Computed values

Crystal; Symmetry; System; Theory; Remark; Result
A15 V3Ir; -; +2.25% shear strain between [001] and [110]; HSE06; -; "D(E) averaged from about 0.2 eV below to about 0.2 eV above E_F 0.345 states/eV per atom; elastic strain energy 2.684 meV atom⁻¹; shear stress σ_s 2.836 GPa"
VReS3Se; P3m1; on the lattice of WReS3Se; vdW-DF-cx; -; "D(E) averaged from about 0.2 eV below to about 0.2 eV above E_F 0.925 states/eV per atom; spin polarization near E_F -5.58 %; maximum site-projected spin moment 0.171 Bohr magnetons"
L21 TiCo2Ga; -; +4.5% biaxial strain in the (001) plane; WC; -; "D(E) averaged from about 0.2 eV below to about 0.2 eV above E_F 0.589 states/eV per atom; mean magnitude of the group velocity on the Fermi surface 2.388 10⁵ m/s; spin polarization near E_F 26.15 %; maximum site-projected spin moment 0.525 Bohr magnetons"
Sc2As; #129; -; r²SCAN; -; D(E) averaged from about 0.2 eV below to about 0.2 eV above E_F 0.743 states/eV per atom
Nb8In; #69; -; optB86b-vdW; -; D(E) averaged from about 0.2 eV below to about 0.2 eV above E_F 1.005 states/eV per atom
CoRuAg; #107; -; GGA-PBEsol; -; "D(E) averaged from about 0.2 eV below to about 0.2 eV above E_F 1.136 states/eV per atom; mean magnitude of the group velocity on the Fermi surface 2.801 10⁵ m/s; spin polarization near E_F -5.63 %; Hill-averaged shear modulus G_H 94.06 GPa; Hill Young's modulus E_H 244.2 GPa; elastic stiffness c11 387.1 GPa"
Zr3CuAl3Si2; #189; -; r2SCAN+SOC; doubtful: the average over energy may be far from the value at the Fermi level itself, and can even change the other way; D(E) averaged from about 0.2 eV below to about 0.2 eV above E_F 0.314 states/eV per atom
Ti3GaC; #63; -2.4% uniaxial strain along [001], other dimensions held; AM05; -; D(E) averaged from about 0.2 eV below to about 0.2 eV above E_F 0.697 states/eV per atom
Cu2SnS3; Imm2; -1% biaxial strain in the (001) plane; PBEsol+D3(BJ); -; D(E) averaged from about 0.2 eV below to about 0.2 eV above E_F 0.060 states/eV per atom
V5Ag; #65; -; LDA; -; D(E) averaged from about 0.2 eV below to about 0.2 eV above E_F 0.964 states/eV per atom
HfTeSe; C2/m; +0.75% biaxial strain in the (100) plane; rVV10; -; "D(E) averaged from about 0.2 eV below to about 0.2 eV above E_F 0.102 states/eV per atom; elastic strain energy 0.909 meV atom⁻¹; mean in-plane normal stress in the tension-positive convention 0.719 GPa"
Pd4Si; #65; -; WC; -; D(E) averaged from about 0.2 eV below to about 0.2 eV above E_F 0.445 states/eV per atom
Ti3WRu4; P4/mmm; -; AM05; -; D(E) averaged from about 0.2 eV below to about 0.2 eV above E_F 0.584 states/eV per atom
Cu3AsTe2Se2; #5; +3% uniaxial strain along [001]; r2SCAN+SOC; -; D(E) averaged from about 0.2 eV below to about 0.2 eV above E_F 0.291 states/eV per atom
Mg2LaZn2; I4/mmm; -3% biaxial strain in the (110) plane; GGA-PBEsol; -; "D(E) averaged from about 0.2 eV below to about 0.2 eV above E_F 0.880 states/eV per atom; mean in-plane normal stress in the tension-positive convention -2.991 GPa"
W3VCN; #44; -1.5% biaxial strain in the (010) plane; GGA-PBEsol; -; "D(E) averaged from about 0.2 eV below to about 0.2 eV above E_F 0.396 states/eV per atom; elastic strain energy 13.24 meV atom⁻¹; mean in-plane normal stress in the tension-positive convention -12.62 GPa"
TiNbMoRu; #216; -; SCAN; -; "D(E) averaged from about 0.2 eV below to about 0.2 eV above E_F 0.756 states/eV per atom; mean magnitude of the group velocity on the Fermi surface 4.266 10⁵ m/s"
WSi; #198; -; HSE06; -; D(E) averaged from about 0.2 eV below to about 0.2 eV above E_F 0.436 states/eV per atom
CrAg3Te4; #215; -; PBEsol+SOC; -; "D(E) averaged from about 0.2 eV below to about 0.2 eV above E_F 0.494 states/eV per atom; maximum site-projected spin moment 2.120 Bohr magnetons; maximum absolute local orbital moment 0.005 Bohr magnetons"
YNi3Cu2; #191; +1.5% biaxial strain in the (0001) plane, other dimensions held; GGA-PBEsol; -; "D(E) averaged from about 0.2 eV below to about 0.2 eV above E_F 0.716 states/eV per atom; elastic strain energy 6.388 meV atom⁻¹; mean in-plane normal stress in the tension-positive convention 4.867 GPa"
MoPd2; Cmcm; -; SCAN; -; D(E) averaged from about 0.2 eV below to about 0.2 eV above E_F 0.516 states/eV per atom
ordered Ge0.5Sn0.5PbC; #119; -; GGA-PBEsol; -; D(E) averaged from about 0.2 eV below to about 0.2 eV above E_F 0.432 states/eV per atom
MgZr4Ag; #123; on the lattice of MgZr4Cu; HSE06; -; D(E) averaged from about 0.2 eV below to about 0.2 eV above E_F 0.532 states/eV per atom
Nb2PtAl3; Cmmm; +1% biaxial strain in the (001) plane; HSE06; -; "D(E) averaged from about 0.2 eV below to about 0.2 eV above E_F 0.264 states/eV per atom; elastic strain energy 2.851 meV atom⁻¹; mean in-plane normal stress in the tension-positive convention 2.689 GPa"
HfNbPd4; #47; -; r2SCAN+SOC; -; D(E) averaged from about 0.2 eV below to about 0.2 eV above E_F 0.384 states/eV per atom
CaZn3Au4; #123; -; r²SCAN; -; D(E) averaged from about 0.2 eV below to about 0.2 eV above E_F 0.294 states/eV per atom
ZrPt2S2Te4; #156; -; HSE06; -; D(E) averaged from about 0.2 eV below to about 0.2 eV above E_F 0.235 states/eV per atom
Zn3Ag; #187; -; TM; doubtful; "D(E) averaged from about 0.2 eV below to about 0.2 eV above E_F 0.214 states/eV per atom; mean magnitude of the group velocity on the Fermi surface 11.24 10⁵ m/s"
La6LuScO2; #225; -; r2SCAN+D3(BJ); -; D(E) averaged from about 0.2 eV below to about 0.2 eV above E_F 0.815 states/eV per atom
YTi3; #194; on the lattice of YZr3; optB88-vdW; -; D(E) averaged from about 0.2 eV below to about 0.2 eV above E_F 1.837 states/eV per atom
BaAl2PtSi; #107; on the lattice of BaMg2PtSi; r2SCAN+rVV10; -; D(E) averaged from about 0.2 eV below to about 0.2 eV above E_F 0.437 states/eV per atom
CrB-type yttrium monosilicide; -; +0.8% uniaxial strain along [100]; GGA-PBEsol; -; "D(E) averaged from about 0.2 eV below to about 0.2 eV above E_F 0.524 states/eV per atom; mean magnitude of the group velocity on the Fermi surface 4.369 10⁵ m/s; elastic strain energy 0.572 meV atom⁻¹; uniaxial stress (+ tensile, − compressive) 1.133 GPa"